Simulation summary

Task: estimate the optB86b-vdW result for a parallel bilayer of H-MoTe2 sliding from AbA BcB to AbA CaC stacking (under a vertical pressure of 8 GPa, sites lettered from the bottom, anions in capitals) (remark: not checked against measurements).
Answer: lattice parameter fixed to that of the isolated monolayer 3.518 Å, shift in the vacuum electrostatic potential step, Δ(V$_{above}$ − V$_{below}$) 255.7 mV, switchable 2D polarisation (half the magnitude of the change in vertical dipole per unit area) 1.132 pC/m, monolayer 2D elastic constant C11 89.4 N/m and monolayer 2D elastic constant C12 19.7 N/m

Task: estimate the r²SCAN with HSE06 band edges result for a Sb-on-Si substitution in ordered Ge$_{0.25}$Si$_{0.75}$ in P-4m2, no. 115 (ordered alloy, Wyckoff position 2g with 2 Si and 2 Ge neighbors at an average distance of 2.38 Å) (remark: a further charge may be stable; this method missed its lab check).
Answer: maximum stable charge state 1 e and minimum stable charge q$_{min}$ 0.00 e

Q: What does HSE06 ΔSCF on r²SCAN+rVV10 geometries give for an O atom (in C5H7O2; bonded to C, and to Zr of the surface; one of 2 alike) of reacted acetylacetone (enol) (split into C5H7O2 (on Zr) and H (on O)) on pristine (-111) facet of m-ZrO$_{2}$ (at a coverage of 0.75/nm²) (remark: its lab check passed, but had no case like this; other products may be lower)?
A: The O 1s binding energy (referenced to the vacuum level of the adsorbate-free surface, calibrated to one measured line) is 536.53 eV and the ΔBE(O 1s) vs. the substrate peak is 1.35 eV.

Q: What does r²SCAN + Landauer transport give for the interface between Al- and Al$_{2}$-terminated θ-CuAl$_{2}$(110) slabs with 8.2 interfacial C atoms per nm² (lower layer first, close-packed rows parallel) (remark: this method missed its lab check on sharp joins of pure metals; an idealized interface; a lower structure may exist)?
A: The area-normalized resistance is 2.87 fΩ m², the mean probability of electron backscattering at the interface is 71.9 % and the Landauer conductance per unit area is 0.2510 ×10¹⁵ S/m².

Task: estimate the r²SCAN+rVV10 result for Mo_3 on clean β-Si$_{3}$N$_{4}$(0001) (adsorbed without reacting with the surface) (remark: this method missed its lab check; the surface is metastable, as it has a lower form).
Answer: energy of the heaped or upright form less the flat-lying form 0.69 eV

Task: estimate the DFT (r2SCAN) result for a Zn atom (bonded to 5 O; 3.51 Å from the defect) at interstitial H (charge +1; as a hydroxyl; nearest metals Zn at 2.5 Å, In at 2.5 Å, In at 2.7 Å, In at 2.7 Å and In at 2.8 Å) in a-InZnO (In:Zn = 1:2) (remark: not checked against measurements; a learned potential made the glass; without the cell's charged background, about 0.2 eV higher per unit of positive charge; with the core hole its sign may differ).
Answer: initial-state Zn 1s binding energy relative to the average for zinc in the defect-free film -0.12 eV and defect-induced initial-state shift in the Zn 1s binding energy of the same atom 0.06 eV

Q: What does DFT (r2SCAN) give for LiNbO3 in R3c (LiNbO3-type structure, in biaxial tension in (10-10), equal strains in the plane, free along its normal)?
A: The small-strain biaxial modulus is 252 GPa.

Q: What does harmonic transition-state theory on RPBE//rev-vdW-DF2 give for the reaction Al(CH3)2(Cp)* → Al(CH3)(Cp)* + CH3* on Al-terminated γ-TiAl(110) (remark: the saddle has no imaginary mode on a rigid slab)?
A: The log10 of the backward rate constant in site⁻¹ s⁻¹ at 300 °C and unit coverages is 9.0 and the reactive sticking coefficient at 300 °C (log10) is -8.0.

Task: estimate the DFT (r2SCAN) result for an O atom (bonded to 3 In and 1 Ga; 2.90 Å from the defect) at an O vacancy holding one H (charge -1; as H on metal; the missing O was bonded to 1 In, 2 Ga and 1 Zn; nearest metals Ga at 1.8 Å, Ga at 2.1 Å, In at 2.3 Å, Zn at 2.4 Å and In at 3.7 Å) in amorphous InGaZnO$_{4}$ (remark: not checked against measurements; a learned potential made the glass; metals trap two of the electrons, and in HSE06 such forms are almost never as stable as charge +1; without the cell's charged background, about 0.2 eV higher per unit of positive charge; with the core hole its sign may differ).
Answer: initial-state O 1s binding energy relative to the average for oxygen in the defect-free film 0.04 eV and defect-induced initial-state shift in the O 1s binding energy of the same atom -0.29 eV

Task: estimate the r²SCAN + T-matrix and Boltzmann transport result for Cu on Ga's site in zinc-blende GaP in F-43m (charge -2, no free-carrier scattering) (remark: this method missed its lab check on dopants that give free carriers; the defect's scattering is probably a little low; the change in the bonds probably reaches beyond the atoms calculated).
Answer: critical defect concentration for a 10% drop in κ$_{L}$ at 300 K 4.5e+19 cm⁻³ and critical defect concentration for a 50% drop in κ$_{L}$ at 300 K 6.1e+20 cm⁻³

Task: estimate the HSE06 + Boltzmann transport with a constant mean free path result for Au$_{4}$Al in P2$_{1}$3, no. 198 (r²SCAN geometry) (remark: the same calculation in r2SCAN missed its lab check; the mean Hall coefficient's sign depends on the scattering that is assumed).
Answer: low-field ordinary Hall constant at 295 K (positive if hole-like) 2.75 ×10⁻¹⁰ m³/C

Q: What does PBEsol on HSE06 geometries give for Ni at an interstitial site in monoclinic HfO$_{2}$ in P2$_{1}$/c, no. 14 (charge -1, spin 1/2, about C1 symmetry, nucleus: Hf with 7 O at 2.10 to 2.26 Å and 1 Ni at 2.71 Å, 2.71 Å from the atom with the most spin) (remark: hardly checked against measurements for such a metal; this charge is never the stable one; the orbital term is left out, and may be large; the isotropic part lacks core polarization)?
A: The ¹⁷⁷Hf isotropic hyperfine parameter a$_{iso}$ is -4.72 MHz and the dipolar ¹⁷⁷Hf hyperfine coupling constant T (A∥ = a$_{iso}$ + 2T) is 1.92 MHz.

Task: estimate the PBE0-D4//rev-vdW-DF2 result for solid Al2(NEt2)2(tBu)2Cl2 (molecular crystal, space group P-1, 1 formula unit per primitive cell, hypothetical packing copied from the Ga analogue) (remark: the same calculation in rev-vdW-DF2 missed its lab check on differences between like compounds; melting and decomposition are ignored; this method overstates metal-organics' vapor pressures, on average over tenfold).
Answer: vapour pressure at 25 °C expressed as log₁₀(p/Pa) -2.0, vapour pressure at 150 °C expressed as log₁₀(p/Pa) 3.7, vapour pressure at 200 °C expressed as log₁₀(p/Pa) 5.1, vapour pressure at 250 °C expressed as log₁₀(p/Pa) 6.2 and sublimation temperature T$_{sub}$ at a vapour pressure of 1 mmHg 379 K

Q: What does HSE06 on r²SCAN+rVV10 geometries give for rock salt-type GaN:Lu (50% of cations) (cell and ions relaxed to zero stress, single Ga$_{24}$Lu$_{24}$N$_{48}$ SQS cell) (remark: not checked against measurements)?
A: The VBM relative to wurtzite, aligned at the anions is 0.78 eV and the conduction-band offset relative to the wurtzite phase, aligned at the anions is 0.03 eV.

Task: estimate the DFT (r2SCAN) result for tetragonal (P42/nmc) HfO2 with Sr on 3.12% of the cation sites and compensating vacancies on 1.56% of the O sites (clamped to the polar phase's (001) plane at -3% biaxial strain, in its own lowest orientation, one quasi-random Hf31SrO63 cell) (remark: the same calculation in r2SCAN+rVV10 missed its lab check; the tetragonal cell is distorted, and is tetragonal only on average).
Answer: average clamped static dielectric constant 36.6, out-of-plane static k value at fixed strain (4-fold axis perpendicular to the film plane) 26.1, lowest principal low-frequency permittivity at constant strain, electronic plus ionic 22.7, second-largest principal static permittivity at constant strain 29.1 and greatest principal value of the static relative permittivity tensor at zero strain change 58.0

Task: estimate the DFT (r2SCAN) result for rock salt SnAs (r²SCAN geometry).
Answer: ρ₀ × λ, isotropic constant electron mean free path 9.63 ×10⁻¹⁶ Ω m²